Calculated properties

Ag2ZrCl6(0001) (#148) (5.8 Å thick layer) was studied in PET-MAD-S 1.6 (machine-learned potential), where its surface energy per unit area equals 0.02 J m-2.